| crystal | symmetry | case | method | remark | result |
|---|---|---|---|---|---|
| an isolated pair of neutral Cl and K atoms | - | lowest electronic state found, classical scattering by the repulsive part of the potential, by centre-of-mass energy | scalar-relativistic PBE0 | not checked against measurements | transport cross section at 100 eV 3.53 Å²; transport cross section at 300 eV 2.01 Å²; transport cross section at 1000 eV 0.883 Å²; transport cross section at 3000 eV 0.381 Å² |
| GeH(GeH3)2-H oxidation at the Ge-H bond (Ge cluster model, oxidant: AcOOH, solvent: water) | - | concerted oxidation with 3 additional explicit waters, etchant concentration 1 mol L⁻¹ | ωB97M-V/C-PCM//B3LYP-D4 | this method missed its lab check | complexation free energy at 25 °C (reactant complex minus separated reactants) 39.0 kJ mol⁻¹; Gibbs free energy of the product complex relative to the separated reactants at 25 °C -325.0 kJ mol⁻¹ |
| reaction Al(iPr-amd)(CH3)2* → Al(iPr-amd)(CH3)* + CH3* on Al-terminated θ-CuAl2(001) | - | iPr-amd: N,N'-diisopropylacetamidinate | RPBE//rev-vdW-DF2 | the barrier may be too low, as DFT didn't follow the whole path; the reactant is unbound in this method, so this means little; the top lies below the separated reactants or products | energy barrier for the surface reaction from the adsorbed initial state -0.06 eV |
| Zn at the Σ3 (111)[1-10] symmetric tilt grain boundary in bcc Mo | - | substituting for Mo, 1.45 solute atoms per nm² | DFT-r2SCAN | - | nearest-neighbour Zn–Mo spacing (minimum) 2.46 Å; q_Bader(Zn solute) -0.47 e; expansion normal to the boundary relative to the clean boundary -0.07 Å |
| BN | F-43m | (110) APB, after in-plane rigid-body translation from the ideal structure, 3% compressive strain normal to the plane, including work against the constant stress, fault spacing 28 Å | DFT-r2SCAN | not checked against measurements | theoretical narrowing of the energy gap E_g 1.283 eV; valence band edge shift with respect to the perfect crystal 1.237 eV; conduction band offset relative to the perfect crystal (positive upward) -0.046 eV |
| amorphous In-Ga-Zn oxide (In:Ga:Zn = 1:1:2) | - | Zn atom (with a share of the trapped electrons; neighbours O at 1.97, 2.00 and 2.01 Å; nearest metal In at 2.53 Å; 2.34 Å from the defect) at an O vacancy holding one H (charge -1; as H on metal; the missing O was bonded to 1 In, 1 Ga and 2 Zn; nearest metals Zn at 2.1 Å, In at 2.3 Å, Zn at 2.3 Å, Ga at 2.5 Å and Ga at 3.4 Å) | DFT-r2SCAN | not checked against measurements; a learned potential made the glass; metals trap two of the electrons, and in HSE06 such forms are almost never as stable as charge +1; includes a lasting rearrangement of the glass; without the cell's charged background, about 0.2 eV higher per unit of positive charge; with the core hole its sign may differ | initial-state ΔBE(Zn 1s) vs. the Zn mean in the defect-free film 0.78 eV; Zn 1s BE shift (initial state only, same atom, defective minus pristine) 0.61 eV |
| homogeneous gas-phase silylation step MoOF4 + SiH4 → MoO(SiH3)F3 + HF | - | - | ωB97X-D3(BJ) | - | ΔS_rxn at 298 K and 1 bar 21.0 J/(mol K); vibrational zero-point term in Δ_rH 0.9 kJ mol⁻¹ |
| lutetium-doped wurtzite AlN (16.7% of cation sites) | - | (0001) film, biaxial strain ε = -2%, one quasi-random cation arrangement in an Al40Lu8N48 cell | DFT-r2SCAN | not checked against measurements | v_L along c at constant D 8.49 km s⁻¹ |
| unsupported 5-cation-layer Hf0.5Zr0.5O2 (211) slab cleaved from the antipolar Pbca phase | - | indexed with a = 10.0 Å, b = 5.2 Å, c = 5.1 Å, alternating Hf/Zr layers, coverage of 4 H2O per 90 Å² surface cell on each side | r2SCAN+rVV10 | not checked against measurements; sensitive to the arrangement of H; the k-mesh can miss a band edge | electron affinity (EA) from the bulk conduction band minimum, higher-vacuum-level face 2.32 eV; electron affinity measured from the bulk E_C to the lower of the two surface vacuum levels 1.95 eV |
| a-InGaZnO4 cooled at a rate of 270 × 10¹² K/s | - | Ga atom (bonded to 5 O; 2.93 Å from the defect) at interstitial H (charge -1; as H on metal; nearest metals Zn at 1.6 Å, In at 2.1 Å, Ga at 2.3 Å, Ga at 2.9 Å and Ga at 3.0 Å) | DFT-r2SCAN | not checked against measurements; a learned potential made the glass; usually not the lowest form at this charge; without the cell's charged background, about 0.2 eV higher per unit of positive charge; with the core hole its sign may differ | initial-state ΔBE(Ga 1s) vs. the Ga mean in the defect-free film 0.09 eV; Ga 1s BE shift (initial state only, same atom, defective minus pristine) -0.22 eV |
| amorphous SiO2 with 4.1 OH per nm² | - | reaction [C2H3O2]* + AlMe2(OiPr) → Me* + [C2H3O2]AlMe(OiPr) (AlMe2(OiPr) = isopropoxodimethylaluminium) at a full inhibitor layer of acetic acid (bound by AcOH + OH* → C2H3O2* + H2O; 3.4 per nm²), 1.45 nm² cell | rev-vdW-DF2//r2SCAN+rVV10 | not checked against measurements; one patch of a glass that a learned potential made; the slab has a lower form | reaction energy to the adsorbed products, relative to the separated reactants -1.82 eV; overall reaction energy, separated reactants to separated products -1.04 eV |
| gas-phase reaction Zn(CH2tBu)Cl → ZnCl + CH2tBu | - | - | PBE0-D3(BJ) | - | length of the Zn-C bond to the dissociating ligand before dissociation 1.926 Å; cumulative Wiberg-Mayer bond order of the leaving ligand to the remaining fragment 0.65; reciprocal of the compliance constant of the bond that breaks 227 N/m; q_Bader(LG), reactant (LG = leaving group) -0.30 e; D_e to unrelaxed fragments 332 kJ mol⁻¹ |
| GaRhY | Pnma | crystal structure from r2SCAN, cell edges b, a, c in order of increasing length | DFT-r2SCAN | - | ballistic conductance per unit area across the (001) plane 0.236 ×10¹⁵ S/m²; ballistic conductance per unit area across the (100) plane 0.451 ×10¹⁵ S/m²; ballistic conductance per unit area across the (010) plane 0.622 ×10¹⁵ S/m²; ballistic conductance per unit area across the (110) plane 0.617 ×10¹⁵ S/m²; ballistic conductance per unit area across the (101) plane 0.375 ×10¹⁵ S/m²; ballistic conductance per unit area across the (011) plane 0.559 ×10¹⁵ S/m² |
| NiSi | Pnma | Mn impurity, rich conditions defined by equilibrium with the elemental solids or by vacancy formation energies falling to zero, other intermetallic or compound phases disregarded | RPBE on r2SCAN geometries | not checked against measurements | Ni-rich equilibrium activation enthalpy of interstitial diffusion, with its most stable site as the zero of energy 3.21 eV; Si-rich equilibrium activation enthalpy of interstitial diffusion, with its most stable site as the zero of energy 3.88 eV |
| clean C54-TiSi2(001) | - | (ethylcyclopentadienyl)(pyrrolyl)ruthenium adsorbed, 1.57 nm² periodic slab, gas held at 10 Pa | transition-state theory on optB88-vdW//r2SCAN+rVV10 | not checked against measurements; the adsorbed molecule has a nearly broken bond; the slab has a lower form | log10 of the equilibrium fractional coverage by the intact molecule at 250 °C, ignoring reactions 0.0 |
| elementary step MoO(OH)Br2(ads) + H(ads) → MoOBr2(ads) + H2O(ads) on the Si-terminated (110) surface of Mo3Si | - | - | harmonic transition-state theory on RPBE//rev-vdW-DF2 | - | log10 of the forward rate constant in s⁻¹ at 200 °C, per site at unit coverages 0.2; log10 of the forward rate constant in s⁻¹ at 300 °C, per site at unit coverages 2.6; log10 of the forward rate constant in s⁻¹ at 400 °C, per site at unit coverages 4.3; log10(k_rev/s⁻¹) at 300 °C, per site at unit coverages 2.4 |